Simulation summary

## NaInSe2 (sodium indium selenide) (P-3m1, #164), -3% biaxial strain in the (0001) plane
r²SCAN results
strain energy Es: 16.98 meV/atom
avg. in-plane stress (+ = tension): -3.931 GPa

## CsRb3TeHI (Imm2), +3% shear strain between [100] and [010]
PBEsol+D3 results
strain energy Es: 0.762 meV/atom
σ_shear: 0.200 GPa

## silver aluminum diselenide (AgAlSe2) (P3m1, #156), +1.5% uniaxial strain along [1-100]
PBEsol results
strain energy Es: 1.095 meV/atom
uniaxial stress (tension positive): 1.127 GPa

## Al6P2AsSb3 (P3m1), -1.5% biaxial strain in the (11-20) plane
PET-OMAD-S (machine-learned potential) results
strain energy Es: 4.042 meV/atom
avg. in-plane stress (+ = tension): -1.733 GPa

## Cs3TaS2Se2 (Fmm2, #42), -2% biaxial strain in the (001) plane
r²SCAN results
strain energy Es: 3.844 meV/atom
avg. in-plane stress (+ = tension): -0.807 GPa

## cadmium selenide (CdSe) (R3m, #160), -3% uniaxial strain along [1-100]
PET-MAD-S 1.6 (machine-learned potential) results
strain energy Es: 3.517 meV/atom
uniaxial stress (tension positive): -1.221 GPa

## MgPb3SnS5 (R3m), -1.2% uniaxial strain along [0001]
r²SCAN results
strain energy Es: 0.742 meV/atom
uniaxial stress (tension positive): -0.798 GPa

## ordered In0.75Al0.25N (P-43m, #215), -1% biaxial strain in the (001) plane
PBEsol results
strain energy Es: 1.621 meV/atom
avg. in-plane stress (+ = tension): -1.720 GPa

## Zn2PBr (I-42d, #122), -0.5% uniaxial strain along [001]
r²SCAN results
strain energy Es: 0.081 meV/atom
uniaxial stress (tension positive): -0.223 GPa

## Mg3TaN3 (magnesium tantalum nitride) (Cmcm, #63), -2% biaxial strain in the (100) plane
r²SCAN results
strain energy Es: 4.377 meV/atom
avg. in-plane stress (+ = tension): -2.743 GPa

## ordered Mg0.5Zn0.5O (P4/mmm, #123), +1% uniaxial strain along [110]
rigid-ion Morse (force field) results
strain energy Es: 0.671 meV/atom
uniaxial stress (tension positive): 2.269 GPa

## NaTbO2 (I41/amd), +1% biaxial strain in the (001) plane
PET-OMat-S (machine-learned potential) results
strain energy Es: 1.882 meV/atom
avg. in-plane stress (+ = tension): 2.117 GPa

## InSiS3 (P-31m, #162), -1% biaxial strain in the (0001) plane
PET-MAD-S 1.6+D3(BJ) (machine-learned potential) results
strain energy Es: 2.129 meV/atom
avg. in-plane stress (+ = tension): -1.606 GPa

## orthorhombic iron disulphide, -0.75% biaxial strain in the (001) plane
PET-OMat-S (machine-learned potential) results
strain energy Es: 1.710 meV/atom
avg. in-plane stress (+ = tension): -2.753 GPa

## L12 Pd3Sn (Pm-3m, #221), +1.5% biaxial strain in the (111) plane, other dimensions held
r²SCAN results
strain energy Es: 8.093 meV/atom
avg. in-plane stress (+ = tension): 5.135 GPa

## PbAt2 (P63mc, #186), +2.4% uniaxial strain along [11-20], other dimensions held
rVV10 results
strain energy Es: 2.006 meV/atom
uniaxial stress (tension positive): 0.590 GPa

## RbCdClBr2 (P21/m, #11), +1.5% biaxial strain in the (001) plane, other dimensions held
PET-OMAD-S (machine-learned potential) results
strain energy Es: 1.480 meV/atom
avg. in-plane stress (+ = tension): 0.474 GPa

## SrAsH (P21/m, #11), +1.6% biaxial strain in the (010) plane
PBEsol results
strain energy Es: 2.186 meV/atom
avg. in-plane stress (+ = tension): 1.035 GPa

## alpha-tin(II) sulfide, +2% biaxial strain in the (100) plane
PET-OMAD-S (machine-learned potential) results
remark: doubtful: it relaxed to a cell whose proportions differ from the given one's by over 8%
strain energy Es: 4.784 meV/atom
avg. in-plane stress (+ = tension): 1.544 GPa

## GaAs (P42/mnm), +1.2% biaxial strain in the (001) plane
SCAN+rVV10 results
strain energy Es: 2.698 meV/atom
avg. in-plane stress (+ = tension): 1.494 GPa

## ordered Mg0.5Cd0.5S (P3m1, #156), -2% uniaxial strain along [1-100]
r²SCAN results
strain energy Es: 1.631 meV/atom
uniaxial stress (tension positive): -1.012 GPa

## wurtzite zinc(II) selenide, +1% uniaxial strain along [11-20]
Stillinger-Weber (force field) results
strain energy Es: 0.537 meV/atom
uniaxial stress (tension positive): 0.784 GPa

## ScGaAlN3 (scandium gallium aluminum nitride) (Imm2, #44), +0.75% uniaxial strain along [010]
PBEsol results
strain energy Es: 0.410 meV/atom
uniaxial stress (tension positive): 1.900 GPa

## alpha-gallia (R-3c, #167), +1.5% uniaxial strain along [1-100]
mBEEF results
strain energy Es: 0.398 meV/atom
uniaxial stress (tension positive): 4.393 GPa